Calculated properties

| Compound | System | Method | Remark | Energy referenced to the AcBbA BcCaB stacking sequence [meV per unit cell] | Vertical distance between the nearest atomic planes of adjacent layers [Å] |
|---|---|---|---|---|---|
| a bilayer of α-In2Se3 (fourfold side down) on α-In2Se3 (fourfold side up) midway between AcBbA BcCaB and AcBbA CaAbC stacking | at +2% biaxial strain, sites lettered from the bottom, anions in capitals | optB86b-vdW | not checked against measurements; a layer's own planes slip at some shifts, so it may keep its form only by symmetry; sensitive to the choice of valence shells | 24.16 | 3.149 |